HSE06 + SOC predicts that the junction between AlP0.6875Sb0.3125 and GaAs (substrate: GaAs(001)) has an electron barrier from the first layer into the second of 0.048 eV, a hole barrier from the first layer into the second of -0.168 eV, a calculated first layer's gap of 1.424 eV and a calculated second layer's gap of 1.304 eV.
r2SCAN+rVV10 predicts that Ga (010) on top of B-terminated rhenium diboride-structured ReB2 (0001) has a work of separation of 1.60 J/m², a work of adhesion (at most twice the metal's surface energy) of 1.60 J/m² and a spacing of 2.06 Å.
r2SCAN+rVV10 with HSE06 band edges predicts that In (101) on top of SrO-terminated cubic perovskite-structured SrTiO3 (001) has an electron barrier of 0.37 eV.
r2SCAN with HSE06 band edges gives crystalline Zr3Mg on amorphous Al2O3 (remark: a learned potential made the glass; doubtful) a hole barrier of 4.554 eV.
r²SCAN predicts that a crystalline HfVN2/amorphous HfO2 gate stack, with 2 O/nm² at the interface (remark: a learned potential made the glass; this method failed its lab check) has an effective work function of 3.904 eV.
r2SCAN+rVV10 predicts that Cr(110) on Al-ended Ta2AlC(0001) (211 MAX structure) has a work of separation of 3.66 J/m², a work of adhesion (at most twice the metal's surface energy) of 3.66 J/m² and a spacing of 2.19 Å.
HSE06 + SOC gives ZnS0.4375Te0.5625/Cd0.75Mg0.25S on Cd0.75Mg0.25S(110) an electron barrier from the first layer into the second of -0.610 eV, a hole barrier from the first layer into the second of 1.270 eV, a calculated first layer's gap of 1.941 eV and a calculated second layer's gap of 2.601 eV.
r2SCAN+rVV10 gives the NbFeSb (110)/Pb2O3 (10-1) interface a work of separation of 3.54 J/m², a shortest distance across of 1.85 Å and an interface dipole of -0.78 eV.